crystal & space group & case & functional & result \\
\hline
Ba2Co2ClF7 & P21/m & calculated at 300 K & r2SCAN+U & lattice contribution to the thermal conductivity parallel to a 0.92 W/m-K; lattice thermal conductivity along the b axis 1.6 W/m-K; c-axis lattice thermal conductivity 1.0 W/m-K \\
Mg6MnSe8 & Fm-3m & calculated at 300 K & r2SCAN & κL 3.7 W/m-K; lattice thermal conductivity κ_pure of isotopically pure material 3.8 W/m-K; lattice thermal conductivity κL for 100 nm grains 2.7 W/m-K; thermal diffusivity due to phonons 2.0 mm²/s; volumetric specific heat at constant volume 1.83 MJ/(m³ K); heat-capacity-weighted anharmonic linewidth-to-frequency ratio in percent 2.1 \\
Ca4TiN4 & P-1 & calculated at 600 K & r2SCAN & κL 2.6 W/m-K; lattice thermal conductivity κ_pure of isotopically pure material 2.6 W/m-K; lattice thermal conductivity κL for 100 nm grains 2.3 W/m-K; thermal diffusivity due to phonons 1.1 mm²/s; volumetric specific heat at constant volume 2.49 MJ/(m³ K); heat-capacity-weighted anharmonic linewidth-to-frequency ratio in percent 4.4 \\
KIn(TeO3)2 & Pnma & calculated at 300 K & r2SCAN & lattice contribution to the thermal conductivity parallel to a 1.2 W/m-K; lattice thermal conductivity along the b axis 2.2 W/m-K; c-axis lattice thermal conductivity 0.97 W/m-K \\
SnGe2O4 & P42/mbc & calculated at 300 K & r2SCAN & lattice contribution to the thermal conductivity parallel to a 7.6 W/m-K; lattice thermal conductivity along the b axis 7.6 W/m-K; c-axis lattice thermal conductivity 12 W/m-K \\
YWN3 & Cmcm & calculated at 600 K & r2SCAN & lattice contribution to the thermal conductivity parallel to a 12 W/m-K; lattice thermal conductivity along the b axis 3.4 W/m-K; c-axis lattice thermal conductivity 7.0 W/m-K \\
double perovskite Cs2NaFeCl6 & - & calculated at 300 K & r2SCAN+U+rVV10 & κL 0.88 W/m-K; lattice thermal conductivity κ_pure of isotopically pure material 0.89 W/m-K; lattice thermal conductivity κL for 100 nm grains 0.76 W/m-K; thermal diffusivity due to phonons 0.61 mm²/s; volumetric specific heat at constant volume 1.46 MJ/(m³ K); heat-capacity-weighted anharmonic linewidth-to-frequency ratio in percent 5.7 \\
PdO2 & R-3m & at 600 K & r2SCAN+rVV10 & lattice contribution to the thermal conductivity parallel to a 130 W/m-K; lattice thermal conductivity along the b axis 130 W/m-K; c-axis lattice thermal conductivity 3.2 W/m-K \\
Gd4Ga2O9 & P21/c & calculated at 600 K & r2SCAN & κL 1.5 W/m-K; lattice thermal conductivity κ_pure of isotopically pure material 1.5 W/m-K; lattice thermal conductivity κL for 100 nm grains 1.3 W/m-K; thermal diffusivity due to phonons 0.57 mm²/s; volumetric specific heat at constant volume 2.68 MJ/(m³ K); heat-capacity-weighted anharmonic linewidth-to-frequency ratio in percent 7.2 \\
LiCo2O4 & P2/m & calculated at 300 K & r2SCAN+U & κL 17 W/m-K; lattice thermal conductivity κ_pure of isotopically pure material 17 W/m-K; lattice thermal conductivity κL for 100 nm grains 12 W/m-K; thermal diffusivity due to phonons 5.6 mm²/s; volumetric specific heat at constant volume 3.12 MJ/(m³ K); heat-capacity-weighted anharmonic linewidth-to-frequency ratio in percent 2.9 \\
Ca2SiF8 & C2/m & calculated at 600 K & r2SCAN & κL 2.1 W/m-K; lattice thermal conductivity κ_pure of isotopically pure material 2.1 W/m-K; lattice thermal conductivity κL for 100 nm grains 2.0 W/m-K; thermal diffusivity due to phonons 0.67 mm²/s; volumetric specific heat at constant volume 3.16 MJ/(m³ K); heat-capacity-weighted anharmonic linewidth-to-frequency ratio in percent 7.6 \\
Ba3SrSi2 & Pmc21 & at 600 K & r2SCAN & κL 0.52 W/m-K; lattice thermal conductivity κ_pure of isotopically pure material 0.52 W/m-K; lattice thermal conductivity κL for 100 nm grains 0.46 W/m-K; thermal diffusivity due to phonons 0.47 mm²/s; volumetric specific heat at constant volume 1.10 MJ/(m³ K); heat-capacity-weighted anharmonic linewidth-to-frequency ratio in percent 7.1 \\